Computed values

Crystal, Space group, System, Method, Relative change in the (0001) interplanar spacing [%]
Se, P3121, "(0001) biaxial strain, ε = +4.5%", PBE+D3(BJ), -2.187
W3MoSe8, P-6m2, -1% biaxial strain in the (0001) plane, PBE+D3(BJ), 0.406
Hf2Ta2NbC5, R-3m, "(0001) biaxial strain, ε = +2%", PBEsol, -1.269
Ge7SeTe6, R3, -1.2% biaxial strain in the (0001) plane, r²SCAN, 1.678